First-principles data

formula	symmetry	method	result
orthorhombic Ba₂BiAs₂	#65	r2SCAN+rVV10	barium 5p occupation number per atom 6.0; occupied Ba 5p band center relative to the Fermi level -13.85 eV; bismuth 6s occupation number per atom 1.9; occupied Bi 6s band center relative to the Fermi level -10.39 eV; bismuth 6p occupation number per atom 4.1; occupied Bi 6p band center relative to the Fermi level -1.82 eV
hexagonal YAu₂Sn	#194	r²SCAN	yttrium 4d occupation number per atom 2.1; occupied Y 4d band center relative to the Fermi level -2.79 eV; gold 5d occupation number per atom 9.6; occupied Au 5d band center relative to the Fermi level -4.97 eV; tin 5s occupation number per atom 1.5; occupied Sn 5s band center relative to the Fermi level -7.62 eV
monoclinic TaS₃	#12	r2SCAN+rVV10	tantalum 5d occupation number per atom 3.7; sulfur 3p occupation number per atom 4.3; occupied S 3p band center relative to the Fermi level -4.38 eV
monoclinic TlAgFe₂I₈	#12	r2SCAN+U+rVV10	thallium 6s occupation number per atom 2.0; occupied Tl 6s band center relative to the valence band maximum -4.27 eV; thallium 6p occupation number per atom 0.9; silver 4d occupation number per atom 9.9; occupied Ag 4d band center relative to the valence band maximum -2.96 eV; iron 3d occupation number per atom 6.1
monoclinic Ba₃RhGa₃	#12	r²SCAN	barium 5p occupation number per atom 5.9; occupied Ba 5p band center relative to the Fermi level -13.97 eV; rhodium 4d occupation number per atom 8.6; occupied Rh 4d band center relative to the Fermi level -2.14 eV; gallium 4s occupation number per atom 1.5; occupied Ga 4s band center relative to the Fermi level -5.86 eV
tetragonal AgInTe₂	#122	r2SCAN+rVV10	silver 4d occupation number per atom 9.9; occupied Ag 4d band center relative to the valence band maximum -3.88 eV; indium 5s occupation number per atom 1.1; occupied In 5s band center relative to the valence band maximum -6.24 eV; indium 5p occupation number per atom 1.7; tellurium 5s occupation number per atom 1.7
orthorhombic Ti₃Ir₂Cu	#65	r²SCAN	titanium 3d occupation number per atom 2.9; occupied Ti 3d band center relative to the Fermi level -2.78 eV; iridium 5d occupation number per atom 7.9; occupied Ir 5d band center relative to the Fermi level -4.04 eV; copper 3d occupation number per atom 9.7; occupied Cu 3d band center relative to the Fermi level -3.64 eV
Ba2Ir2Zn3Ga	Cm	r²SCAN	gallium 4s occupation number per atom 1.5; occupied Ga 4s band center relative to the Fermi level -6.54 eV; gallium 4p occupation number per atom 2.6; occupied Ga 4p band center relative to the Fermi level -2.93 eV
Tl2CaInCl5	Cmc21	r2SCAN+rVV10	chlorine 3p occupation number per atom 5.6; occupied Cl 3p band center relative to the valence band maximum -2.37 eV
orthorhombic LaRhPtAl₅	#44	r²SCAN	lanthanum 5d occupation number per atom 2.1; occupied La 5d band center relative to the Fermi level -2.37 eV; lanthanum 4f occupation number per atom 0.2; occupied La 4f band center relative to the Fermi level -1.56 eV; rhodium 4d occupation number per atom 8.5; occupied Rh 4d band center relative to the Fermi level -3.09 eV
monoclinic C₁₆H₁₂N₄O₄Zn	#15	r2SCAN+rVV10	zinc 3d occupation number per atom 9.9; occupied Zn 3d band center relative to the valence band maximum -4.44 eV; carbon 2p occupation number per atom 2.7; occupied C 2p band center relative to the valence band maximum -4.95 eV; oxygen 2p occupation number per atom 4.8; occupied O 2p band center relative to the valence band maximum -2.81 eV
La8RhZn2	C2/m	r²SCAN	zinc 3d occupation number per atom 9.9; occupied Zn 3d band center relative to the Fermi level -7.07 eV